Computed values

germanium(II) telluride (GeTe), film with its surfaces parallel to the (11-20) planes, t ≈ 10 Å, outermost Ge atoms replaced with Pb | PBE0@PBE (remark: doubtful: the step to a band edge, which was taken from another method's bands, may not hold here) | IP 4.46 eV
w-aluminium nitride, (11-20) facet, 4.7 Å thick film | PBE | IP 5.36 eV; vs measured: AlN (P63mc): ionisation energy 9.5 eV (air-exposed epitaxial film, unchanged after sputter and anneal, synchrotron ARUPS)
K2HgO2 (space group I4/mmm), (100) surface, 7.8 Å film | MS2 | IP 2.86 eV
InGa2Al2As5 (space group R3m), (11-20) surface, 4.0 Å film | LDA | IP 5.54 eV
monoclinic PtSSe (space group #11), freestanding sheet, 2-layer | PBE+D3(BJ) | IP 5.13 eV
monoclinic aluminum orthoniobate, (001) facet, 12.3 Å thick film | PBE | IP 6.92 eV
Sb2Se2Te, As substituting for Te in a sheet, 14.3% As | HSE06 | IP 5.87 eV
Hf2SnS3O3, freestanding sheet | PBEsol (remark: doubtful) | IP 5.82 eV